DFT results

Compound	Symmetry	System	Theory	Result
Be4Se3O	P-43m, cubic	uniaxial [110] strain of -1%	DFT (PBEsol)	lowest optical phonon at the zone centre (negative if imaginary) 142.7 cm⁻¹; mean electronic relative permittivity 6.209; long-wavelength refractive index (mean over directions) 2.492
ScLiZnAl	F-43m, cubic	-	DFT (PBEsol)	lowest optical phonon at the zone centre (negative if imaginary) 198.0 cm⁻¹; electron-phonon coupling constant λ 0.312; electrons' mean free path at 300 K 7.128 nm
ordered Mg0.25Hg0.75S	P-4m2, tetragonal	-	DFT (PBEsol)	lowest optical phonon at the zone centre (negative if imaginary) 23.12 cm⁻¹
La3Y3Zn3AlGa2	Imm2, orthorhombic	-	MACE-MPA-0 (machine-learned potential)	lowest optical phonon at the zone centre (negative if imaginary) 38.21 cm⁻¹
ordered Ga0.4Al0.6As	I-4m2, tetragonal	-	PET-OMat-S+D3(BJ) (machine-learned potential)	lowest optical phonon at the zone centre (negative if imaginary) 63.85 cm⁻¹
TiNbMoPt	F-43m, cubic	at the lattice parameters of TiNbMoCo	SevenNet-l3i5 (machine-learned potential)	lowest optical phonon at the zone centre (negative if imaginary) 116.0 cm⁻¹
Si6CSn2Ge3	C2, monoclinic	(001) in-plane biaxial strain of -0.8%	r2SCAN meta-GGA	lowest optical phonon at the zone centre (negative if imaginary) 79.74 cm⁻¹
InGa2N3	I-4m2, tetragonal	-	DFT (PBEsol)	lowest optical phonon at the zone centre (negative if imaginary) 122.2 cm⁻¹; mean lattice thermal conductivity at 300 K 82.17 W/(m K); lattice thermal conductivity across the c axis at 300 K 94.96 W/(m K); mean lattice thermal conductivity at 300 K with a single isotope of each element 90.96 W/(m K)
LaAuGa6	P4/mmm, tetragonal	(100) in-plane biaxial strain of +2%, no out-of-plane cell relaxation	HSE06 hybrid DFT	lowest optical phonon at the zone centre (negative if imaginary) 45.71 cm⁻¹
BaBi2O4	C2/m	at 3 GPa	r²SCAN+D3(BJ)	lowest optical phonon at the zone centre (negative if imaginary) 44.33 cm⁻¹
W2ZnSe4	Fd-3m, cubic	-	HSE06 hybrid DFT	lowest optical phonon at the zone centre (negative if imaginary) -350.6 cm⁻¹
Ca4MgTe5	R-3m, rhombohedral	-	DFT (PBEsol)	lowest optical phonon at the zone centre (negative if imaginary) 44.79 cm⁻¹